formula & space group & system & method & remark & maximum zone-center phonon frequency (no LO-TO splitting) [1/cm] \\
\hline
D022 VPd3 & I4/mmm & ε_biax = -1% in the (001) plane & DFT (r2SCAN) & without LO-TO splitting & 223 \\
Mn2Al2Ge & P-3m1 & - & DFT (r2SCAN) & without LO-TO splitting & 362 \\
Au3Ag2 intermetallic & C2/m & at a pressure of 4 GPa & MACE-MPA-0 (machine-learned potential) & without LO-TO splitting & 149 \\
NiCu4 & I4/m & -1.2% biaxial strain in the (001) plane & DFT (r2SCAN) & without LO-TO splitting & 253 \\
Pt3P2 & P-4m2 & - & DFT (PBEsol) & without LO-TO splitting & 414 \\
lithium telluride LiTe & P-1 & - & DFT (PBEsol) & without LO-TO splitting & 316 \\
Te2O2I7Br & P1 & - & r²SCAN+rVV10 & without LO-TO splitting & 834 \\
Sr2BN2I & R-3m & - & PET-OMat-S (machine-learned potential) & without LO-TO splitting & 1712 \\
magnesium mercury zinc telluride MgHg3ZnTe5 & R3m & at a pressure of 1.5 GPa & DFT (PBEsol) & without LO-TO splitting & 276 \\
AgAcPH & P4/nmm & - & SevenNet-0 (machine-learned potential) & without LO-TO splitting & 912 \\
AgCuZn2 intermetallic & I-4m2 & - & DFT (PBEsol) & without LO-TO splitting & 197 \\
TlVF6 & R-3m & - & DFT (LDA) & without LO-TO splitting & 665 \\
BaTiNb2O8 & P-3m1 & +1.5% uniaxial strain along [11-20] & DFT (r2SCAN) & without LO-TO splitting & 955 \\
half-Heusler TiIrSb & - & - & PET-OMAD-S (machine-learned potential) & without LO-TO splitting & 220 \\
CrB-type ScSi & - & -3% [010] uniaxial strain & DFT (r2SCAN) & without LO-TO splitting & 412 \\
In2Al2AsP3 & P3m1 & - & PET-OMAD-S (machine-learned potential) & without LO-TO splitting & 424 \\